compound & space group & system & functional & result \\
\hline
CaTaN$_{2}$ & R$\bar{3}$m, rhombohedral & double counting: following, bands: r2scan, kelvin: 600, wavelength: 633 & r2SCAN+DMFT at 600 K with no U on the anions, paramagnetic, from the conductivity under 0.5 eV & plasma energy of the conductivity under 0.5 eV by DMFT 5.06 eV \\
Tl2SrTiS4 & P21212 & - & hybrid DFT (HSE06) & calculated least direct gap 2.84 eV; calculated band gap with spin-orbit coupling 2.48 eV \\
zinc nitrate (Zn(NO$_{3}$)$_{2}$) & R$\bar{3}$, rhombohedral & - & r2SCAN+rVV10 & bulk modulus 32 GPa \\
TiNb$_{2}$ & Fmmm, orthorhombic & - & r2SCAN+rVV10 & largest atomic moment 0.52 μB; magnetisation 0.00 T; size of the spin polarisation at Fermi level 0.00 %; lead of parallel spins over the best other order -8 meV per magnetic atom \\